DFT results

When a Ta atom (bonded to 5 Cl, and to As of the surface) of intact adsorbed TaCl5 on clean GaAs(110) (adsorbate coverage of 0.74 per nm²) is calculated with HSE06 ΔSCF on r2SCAN+rVV10 geometries (remark: its lab check passed, but had no case like this; its calibration, in a metal, may not carry over; less sure, as electrons probably drifted into a level that the hole pulls down; less sure for a transition metal in a compound), the core-level Ta 4f7/2 binding energy (from the vacuum level of the adsorbate-free surface, calibrated to one measured line) is 31.24 eV.

We ran PBEsol ΔSCF on r2SCAN+rVV10 geometries on a surface Ta atom (bonded to 10 Ta, and to 2 Cl and Ta of the adsorbate; level with the adsorbate-free surface's top heavy atom) beside reacted TaCl5 (split into Cl3Ta (on Ta) and 2 × Cl (on Ta)) on clean Ta(110) surface (adsorbate coverage of 0.81 per nm²) (remark: its lab check passed, but had no case like this; other products may be lower) and found that its core-level Ta 4f7/2 binding energy (from the Fermi level, calibrated to one measured line) is 21.95 eV and its core-level Ta 4f7/2 binding-energy shift (relative to the substrate's own line) is 0.38 eV.

When a surface Ta atom (bonded to 4 N, and to Cl of the adsorbate; 0.1 Å above the adsorbate-free surface's top heavy atom) beside reacted SiCl2 (split into ClSi (on N and Ta) and Cl (on Ta)) on distorted cubic TaN(100) without adsorbates (adsorbate coverage of 0.65 per nm²) is calculated with r2SCAN ΔSCF on r2SCAN+rVV10 geometries (remark: its lab check passed, but had no case like this; the thin slab distorts; the surface is metastable, as it has a lower form; includes a rearrangement of the slab; the slab is probably too thin, so it may be 0.4 eV off; its calibration, in a metal, may not carry over; other products may be lower), the core-level Ta 4f7/2 binding energy (from the Fermi level, calibrated to one measured line) is 24.12 eV.

When a Ta atom (in C8H24N4Ta; bonded to 4 N, and to 3 O of the surface) of the adsorbed product of the step Ta(NMe2)5 → Ta(NMe2)4* + NMe2* on pristine anatase TiO2(101) (adsorbate coverage of 0.86 per nm²) is calculated with HSE06 ΔSCF on r2SCAN+rVV10 geometries (remark: its lab check passed, but had no case like this; its calibration, in a metal, may not carry over; the product may have lower forms; less sure for a transition metal in a compound), the core-level Ta 4f7/2 binding energy (from the vacuum level of the adsorbate-free surface, calibrated to one measured line) is 31.61 eV.

We ran r2SCAN ΔSCF on r2SCAN+rVV10 geometries on a Ta atom (in Cl4Ta; bonded to 4 Cl, and to N of the surface) of the adsorbed product of the step TaCl5 → TaCl4* + Cl* on clean TiN(100) (adsorbate coverage of 0.86 per nm²) (remark: its lab check passed, but had no case like this; its calibration, in a metal, may not carry over; the product may have lower forms; less sure for a transition metal in a compound) and found that its core-level Ta 4f7/2 binding energy (from the Fermi level, calibrated to one measured line) is 23.90 eV.

We ran HSE06 ΔSCF on r2SCAN+rVV10 geometries on a Ta atom (in C8H24N4Ta; bonded to 4 N, and to Ge of the surface) of the adsorbed product of the step Ge-H* + Ta(NMe2)5 → Ge-Ta(NMe2)4* + HNMe2 on dimerized Ge(100) (2×1) with a monolayer of H, one on each dimer atom (adsorbate coverage of 0.78 per nm²) (remark: its lab check passed, but had no case like this; its calibration, in a metal, may not carry over; the product may have lower forms; less sure, as electrons probably drifted into a level that the hole pulls down; less sure for a transition metal in a compound) and found that its core-level Ta 4f7/2 binding energy (from the vacuum level of the adsorbate-free surface, calibrated to one measured line) is 29.69 eV.